Formula, Symmetry, System, Theory, Remark, Result
monoclinic hafnia, P2₁/c, "N–Mg defect pair (N_O–Mg_Hf), charge 0, spin 1/2, on the O site with 3 Hf at a mean 2.08 Å, about C1 symmetry, nucleus: Hf with 6 O at 2.04 to 2.27 Å and 1 N at 2.24 Å, 2.24 Å from the atom with the most spin", DD-PBE0 on HSE06 geometries, -, net spin on the atom (in its Voronoi cell) -0.003 electrons
gas-phase ligand-exchange reaction InH₂F + SiH₄ → InH₃ + SiH₃F, -, -, PW6B95-D3(BJ)//ωB97X-D3(BJ), not checked against measurements, "activation enthalpy at 298 K (from separated reactants, singlet path) -0.9 kJ/mol"
cubic BP (boron phosphide), F-43m, under [100] uniaxial tensile stress, r²SCAN, past the first instability in r2SCAN, stiffness of the softest long-wavelength acoustic wave (at 30% tensile strain) -5.6 GPa
gaseous VCl3(NEt2), -, name: trichloro(diethylamido)vanadium, ωB97M-V//ωB97X-D3(BJ), spin-contaminated, V 3d share of the orbital emptied by vertical ionization 75 %; Cl 3p share of the orbital emptied by vertical ionization 20 %; root-mean-square radius of the orbital emptied by vertical ionization 1.3 Å
gaseous SnCl(OMe), -, name: chloro(methoxo)tin, binary-encounter-Bethe (BEB) theory on G0W0 levels//ωB97X-D3(BJ), not checked against measurements, electron energy at the peak of the ionization cross section 68 eV
CH2OH adsorbed on Ir(111) precovered with 1.9 hfac per nm², -, "1.61 nm² cell, hfac: hexafluoroacetylacetonate", rev-vdW-DF2, this method missed its lab check on clean surfaces, "formation energy (against CH4(g), H2O(g) and H2(g)) 0.77 eV"
the transition state of the gas-phase protolysis RhF6 + CH3OH → Rh(CH3O)F5 + HF, -, doublet path, ωB97X-D3(BJ), spin-contaminated, magnitude of the imaginary frequency 183 cm-1; total Hirshfeld charge on the first reactant's atoms -0.41 e; net spin population on the first reactant's atoms -0.05
zinc blende GaN with Zn on 25% of the cation sites and Sn on 25% of the cation sites, -, "stress-free, one quasi-random Ga24Zn12Sn12N48 cell", r²SCAN, not checked against measurements, lattice constant a 4.634 Å
"Zr(NEtMe)4 adsorbed on bare Si0.5Ge0.5(100), with buckled dimers (p(2×2))", -, "non-dissociative adsorption, θ = 0.41 nm⁻²", HSE06-D3//r2SCAN+rVV10, "the same calculation in r2SCAN+rVV10 missed its lab check; partly dissociated, with a bond stretched by over 18%; one random arrangement of the alloy", adsorption energy (negative if bound) -3.99 eV
added germanium atom in amorphous SiO₂ with OH/Si = 1/6, -, "+1 charge state, Fermi level at the middle of the gap, averaged over supercells using the most stable site in each", r2SCAN+rVV10 on r2SCAN geometries, not checked against measurements; the glass is a bond-switching model, solution energy (against bulk Ge) 2.37 eV; solution energy (against a free Ge atom) -1.69 eV
reaction SiF* → F* + Si* on Si-terminated tetragonal WSi2(112) precovered with 12.1 O per nm², -, in-plane cell area 1.24 nm², r2SCAN+rVV10//rev-vdW-DF2, "the same calculation in rev-vdW-DF2 missed its lab check on clean surfaces' barriers; the surface itself rearranges; the layer rearranges into a higher form than its reference, and a lower one may exist; may include a further rebuilding of the surface", "reverse activation barrier from the separately adsorbed products 1.39 eV; energy of the transition state less that on the clean surface, both relative to the gas -0.08 eV"
decomposition of surface-bound N₂O to surface-bound NO and N on Ru(0001) with 5.9 coadsorbed Cl atoms per nm², -, in-plane cell area 1.02 nm², rev-vdW-DF2, -, N-N distance in the transition state (breaking bond) 1.83 Å; magnitude of the transition state's imaginary frequency (rigid slab) 34 cm-1; net Bader charge on the adsorbate in the transition state -0.72 e; zero-point correction to the forward barrier -0.06 eV
β-phase Si₃N₄ (0001) surface with areal densities of 6.0 NH₂/nm² and 6.0 NH/nm², -, "band of the antisymmetric N-H stretch of weakly hydrogen-bonded NH2 bonded to Si (one mode per cell) at the reacting site before the step N-H* + SiHCl3 → N-SiHCl2* + HCl, in-plane cell area of 1.5 nm²", r2SCAN+rVV10, such values missed their lab check in r2SCAN+rVV10; rough for a hydrogen-bonded group, anharmonic wavenumber (Morse estimate) 3442 cm-1
cubic Rh (rhodium metal), Fm-3m, "cleavage fracture on a (111) plane decorated with La_Rh substitutional defects, 4.0 La atoms/nm² (1 per 4 primitive surface cells), charge-neutral supercell, cleaved between atomic layers 2.19 Å apart", PBEsol on rescaled r2SCAN geometries, not checked against measurements; may be of another magnetic state, "change in the rigid work of separation per La atom (from the pure crystal's) -1.66 eV; peak traction (in rigid separation, estimated at r2SCAN's peak opening) 27.0 GPa; relative change in the peak traction (from the pure crystal's, estimated at r2SCAN's peak opening) -28.7 %"
Os, P63/mmc, "F migration by the interstitial mechanism, in the fastest direction, along [001], under 1 bar of F2, as if the solution stayed dilute and no compound formed", PBEsol + harmonic transition-state theory on rescaled r2SCAN geometries and vibrations, not checked against measurements; reaching this path from the most stable site may cost more, log10 of the permeability in atoms/(m s) (100 °C) -67.3; log10 of the permeability in atoms/(m s) (400 °C) -29.2; log10 of the permeability in atoms/(m s) (800 °C) -11.5
amorphous Ga-Zn-O with Ga:Zn = 5:1, -, "O atom (neighbours Ga at 1.80 Å (which has 4 O), Ga at 1.81 Å (4 O); 3.35 Å from the defect) at an O vacancy (charge 0; the missing O was bonded to 3 Ga; nearest metals Ga at 1.5 Å, Ga at 1.7 Å, Ga at 2.4 Å, Ga at 3.1 Å and Ga at 3.4 Å)", r2SCAN with half a core hole, such values missed their lab check; a learned potential made the glass, shift of the onset of the O K-edge absorption (relative to the same atom without the defect) -0.84 eV; shift of the centroid of the O K-edge absorption (relative to the same atom without the defect) -0.60 eV
aqueous cleavage of the Ge-O bond of Ge(GeH3)(OH)2-OGeH3 (a cluster model of germanium's native oxide) by HF with H3O⁺, -, "extra explicit H2O: 3, etchant: 1 mol/L, preassociated, mechanism: associative", ωB97M-V/SMD//B3LYP-D4, this method missed its lab check, gas-phase electronic part of the Gibbs energy barrier at 25 °C -150.6 kJ/mol; continuum solvation part of the Gibbs energy barrier at 25 °C 106.1 kJ/mol; zero-point part of the Gibbs energy barrier at 25 °C 9.5 kJ/mol; thermal enthalpy part of the Gibbs energy barrier at 25 °C 1.0 kJ/mol; entropic (-TΔS) part of the Gibbs energy barrier at 25 °C 55.4 kJ/mol
reaction NiCp(NO)* + O* → Ni(NO)* + cyclo[CH(O)CHCHCHCH]* on Ni(111), -, -, harmonic transition-state theory on rev-vdW-DF2, "this method missed its lab check on barriers; a ligand is bound by another atom than usual; the barrier may be too low, as DFT didn't follow the whole path; only an estimate, as no saddle converged", "log10 of the backward rate constant in s⁻¹ (300 °C, per site at unit coverages) 4.3"
rutile SnO2, P42/mnm, "F on O's site next to Zn on Sn's site, charge 0, spin 1/2, about Cs symmetry, nucleus: Sn with 6 O at 2.01 to 2.14 Å, 2.14 Å from the atom with the most spin", DD-PBE0 on HSE06 geometries, the isotropic part lacks core polarization, isotropic ¹¹⁹Sn hyperfine coupling a 143 MHz; axial ¹¹⁹Sn hyperfine coupling b (A∥ = a + 2b) 5.55 MHz
gaseous TiF4(CO), -, name: carbonyltetrafluorotitanium, CCSD(T)//ωB97X-D3(BJ), not checked against measurements; DFT may falsely share the charge between the ion's pieces, adiabatic ionization energy (the cation is in loosely held pieces) 12.45 eV
a-Al₂O₃/a-InGaZn₄O₇ stack, -, O atom (bonded to 1 N at 1.54 Å and 2 Al at 1.77 to 1.84 Å; bonded to the added N; 5.1 Å into the amorphous Al2O3 from the interface) at an O vacancy with added N (charge +1; 5.3 Å into the amorphous Al2O3 from the interface) in a stack, r2SCAN ΔSCF on HSE06 geometries, atoms' shifts narrowly missed their lab check; one small model of the interface, core-level O 1s binding-energy shift (relative to the mean line inside the amorphous Al2O3 without the defect) 1.87 eV
H interstitial near the amorphous Y₂O₃/amorphous SiO₂ interface, -, "d = 3.9 Å from interface 1 into a-SiO₂, bonding: 1 O (q = +1), 1 Si (q = -1)", TASK, one site in one model; a metastable level in HSE06; its depth differs with its charge; the same calculation in HSE06 missed its lab check, transition level above valence band of amorphous Y2O3 (0/-1) 2.41 eV
amorphous In-Zn-O with In:Zn = 2:1, -, "O atom (bonded to 2 In and 2 Zn; to 2 In and 3 Zn without the defect; 3.72 Å from the defect) at interstitial H (charge -1; as a hydroxyl; nearest metals In at 2.4 Å, In at 2.6 Å, Zn at 2.7 Å, Zn at 2.7 Å and In at 2.8 Å)", LAK on r2SCAN geometries, "such values missed their lab check; a learned potential made the glass; it may ionize in a larger cell; metals trap two of the electrons, and in HSE06 such forms are almost never as stable as charge +1", quadrupole coupling C_Q of ¹⁷O -1.79 MHz
"sodium-doped HfO₂, antipolar orthorhombic phase (Pbca), 6.25% of cation sites doped, 4.69% of oxygen sites vacant as compensation", -, "relaxed lattice parameters and positions (zero stress), one Hf₃₀Na₂O₆₁ SQS, no configurational averaging", r2SCAN+rVV10, not checked against measurements, energy relative to the polar Pca21 phase -15.3 meV per formula unit
monoclinic ZrO2, P21/c, "Au on Zr's site, charge -2, spin 1/2, about C1 symmetry, nucleus: Zr with 7 O at 2.07 to 2.30 Å, 3.05 Å from the atom with the most spin", DD-PBE0 on HSE06 geometries, not checked against measurements, quadrupole coupling eQVzz/h of ⁹¹Zr -20.6 MHz
"SiO₂(101) (α-cristobalite, 4.9 single silanols/nm²)", -, "band of the O-H stretch of hydrogen-bonded OH bonded to Si (the 2nd highest in wavenumber of 3 such; one mode per cell) at the reacting site after the step O-H* + Si(nPr)(OMe)3 → O-Si(OMe)3* + C3H8, in-plane cell area of 1.6 nm²", r2SCAN+rVV10, the product may have lower forms, mean length of the stretching bonds 0.972 Å; Cartesian force constant between the bond's two atoms (along the bond) 44.3 eV/Å²; hydrogen-bond length from H to O 1.86 Å
cubic indium(III) oxide, -, "N–Al defect pair (N_O–Al_In), charge 0, spin 1/2, on the In site with 6 O at a mean 2.18 Å, about C1 symmetry, nucleus: In with 1 N at 2.16 Å and 5 O at 2.16 to 2.24 Å, 2.16 Å from the atom with the most spin", DD-PBE0 on HSE06 geometries, the isotropic part lacks core polarization, isotropic ¹¹⁵In hyperfine coupling a -198 MHz; axial ¹¹⁵In hyperfine coupling b (A∥ = a + 2b) -1.59 MHz
a Si vacancy near the interface of Al2O3 on 4H-SiC(0001), -, "4.0 Å into the 4H-SiC from interface 2, the C face, (000-1), of 4H-SiC against Al2O3, at a site bonded to 4 C", HISS, one site in one model; the defect moves or rebonds away from this site; includes a wider rearrangement of the stack; involves a charge that breaks a bond of the interface's own; the same calculation in HSE06 missed its lab check, effective correlation energy U (charge +1) 0.29 eV
cubic Mg₃CdTe₄, P-43m, "Co substitutional on Mg, ordered alloy, chemical potentials referenced to the elemental phases", r2SCAN+rVV10 with HSE06 band edges, not checked against measurements, formation energy with Fermi level in mid gap 2.33 eV; most stable charge with Fermi level in mid gap 0.00 e
V_O near the interface of amorphous Al₂O₃ deposited on monolayer WSe₂, -, "at a depth of 4.1 Å in amorphous Al₂O₃ from interface 1, 4-fold coordinated by Al", HSE06+D3(BJ), one site in one model; includes a wider rearrangement of the stack; not converged with the cell's size; an unsure charge correction; a lower structure may be missing; this method missed its lab check, effective correlation energy U (charge +1) -1.02 eV
short-circuited TiN(111)/ZrO₂(001)/TiN(111) capacitor with a polar Pca2_1 film and Ti-terminated electrodes, -, "8 cation planes thick, rock-salt TiN strained to fit the film, abrupt single-domain model, polarization counted from cubic fluorite, with 1/2 O added and 1/2 H added for each outermost cation at its top interface, polarized away from the top interface", spin-polarized r2SCAN+rVV10 on geometries relaxed without spin, not checked against measurements; includes any change in the interface's reconstruction, "energy change from the stoichiometric interface (relative to O2 and H2 at 0 K, uncorrected) -5.93 eV per OH added"
"aqueous conversion of [Nb(O2)3(H2O)2]⁻ (roughly dodecahedral, singlet, ligand bound by 6 O) to [Nb(HO2)(O2)2(OH)]⁻ (pentagonal pyramidal, singlet, ligand bound by 5 O, protonated at O)", -, "balanced by liquid water; ligand, in any protonation state: peroxide", LC-ωPBE-D3(BJ)/SMD//B3LYP-D4 with no outer waters, not checked against measurements, standard Gibbs energy change at 25 °C 5.2 kJ/mol